Simulation summary

DD-PBE0 on HSE06 geometries gives Al on Zr's site next to Si on Zr's site in monoclinic ZrO2 [P21/c] (charge 0, spin 1/2, about C1 symmetry, nucleus: Zr with 7 O at 2.04 to 2.36 Å, 2.16 Å from the atom with the most spin) (remark: a lower, rearranged state exists; the isotropic part lacks core polarization) a ⁹¹Zr dipolar hyperfine term T (A∥ = a_iso + 2T) of -0.45 MHz.